First-principles data

1. TaVTe (P4/nmm, #129): DFT-PBE D_calc 9.45 g/cc, cohesive energy of the solid 5.43 eV/atom, total DOS at the Fermi energy 0.82 per eV per atom